{"compound": "(100)-oriented antiperovskite PdMn₃N surface", "space_group": "#221", "system": "Mn₂N-terminated, with MnPd beneath and, on the other side, MnPd-terminated, with Mn₂N beneath", "method": "r2SCAN", "surface energy averaged over both terminations [J/m²]": 1.39, "mean direction-averaged surface stress (tensile positive) [N/m]": 2.3}
{"compound": "Zr4NbGa3", "space_group": "I4/mcm", "system": "(110) surface, ending in Nb2Ga2 over 2 Zr and, on the other side, ending in 2 Zr over Ga", "method": "r2SCAN", "surface energy averaged over both terminations [J/m²]": 1.89, "mean direction-averaged surface stress (tensile positive) [N/m]": 1.8}